Calculated properties

Mo [Im-3m], free-standing 1.12 nm thick (110) film, 5 atomic layers, with 7.1 N atoms/nm² adsorbed in an ordered layer on the top face; r²SCAN (remark: not checked against measurements); E$_{ads}$ per N atom (vs. ½ N$_2$, negative = exothermic, ZPE excluded): -1.65 eV